According to PBEsol, K2HfF4Br2 (C2/m) has a bulk modulus of 16 GPa.
According to HSE06, ZrNi6Al intermetallic (P4/mmm) has a bulk modulus of 190 GPa.
At the PET-MAD-S 1.6 (machine-learned potential) level, SnPbSi2O8 (Cmm2) shows a bulk modulus of 213 GPa.
At the PBEsol level, BeMgSn2P4 (beryllium magnesium tin phosphide) (I-42m) shows a bulk modulus of 70 GPa.